DFT results

Crystal  Symmetry  System  Theory  Lowest q = 0 optical phonon frequency ν_opt (minus sign if imaginary) [cm-1]
AlHgIrTi  F-43m, No. 216  -  PBEsol  59.96
InGa3Te3S  P3m1  at 1.5 GPa  MACE-MPA-0+D3(BJ) (machine-learned potential)  25.56